First-principles data

amorphous SiO2 with 4.1 OH/nm², HfCl4 adsorbed on a full inhibitor layer of pivalic acid (bound by tBuCOOH + OH* → C5H9O2* + H2O; 2.8 per nm²), 1.45 nm² cell, gas at 10 Pa; transition-state theory on HSE06-D3(BJ)//r²SCAN+rVV10 (remark: not checked against measurements; one patch of a glass that a learned potential made; the slab has a lower form; with estimated vibrations); log10 of the equilibrium fractional coverage by the intact molecule, ignoring reactions (250 °C): -2.6